{"formula": "HgZnSTe", "sg": "R3m", "xc": "PET-OMAD-S (machine-learned potential)", "energy of formation [eV/atom]": -0.34}